Calculated properties

formula & case & method & remark & Bader charge of the reacting Al atom at the transition state [e] & Bader charge of the reacting F atom at the transition state [e] & Bader charge of the reacting Si atom at the transition state [e] & Bader charge of the reacting Br atom at the transition state [e] \\
\hline
F-covered amorphous Al₂O₃ (7.2 F atoms/nm²) & ligand transfer F* + SiBr4 → Br* + SiFBr3, which hands Br to a top Al atom (originally bonded to 2 O and 2 F), 1.11 nm² surface cell & r2SCAN+rVV10 & one patch of a glass that a learned potential made; the surface is metastable, as it has a lower form & 2.59 & -0.89 & 2.70 & -0.67 \\